Calculated properties

compound; symmetry; system; functional; remark; result
conversion of surface-bound CH3OH to surface-bound CH2OH and one H adatom on Rh(111) with acac preadsorbed at an areal density of 1.9 nm⁻²; -; 1.57 nm² cell, acac: acetylacetonate; harmonic transition-state theory on RPBE//rev-vdW-DF2; the barrier may be too high, as the path starts above the reactants' lowest state; "log10(k_1/s⁻¹), forward step, T = 200 °C 6.1; log10(k_1/s⁻¹), forward step, T = 300 °C 7.3; log10(k_1/s⁻¹), forward step, T = 400 °C 8.2; 300 °C reverse rate constant per site at unit coverages, log10(k/s⁻¹) 10.5"
Mo; Im-3m, cubic; ordered alloy with Ru on 1 of 16 Mo sites, Mo15Ru cell in Pm-3m, no net charge, uniaxial-stress tension in [100], other stress components zero; r²SCAN; -; "bond length d of the most stretched Mo–Mo pair at a tensile strain of 11.2% 3.551 angstrom; bond length d of the most stretched Mo–Mo pair at a tensile strain of 12.5% 3.601 angstrom; bond length d of the most stretched Mo–Mo pair at a tensile strain of 13.8% 3.647 angstrom; bond length d of the most stretched Mo–Mo pair at a tensile strain of 15% 3.672 angstrom"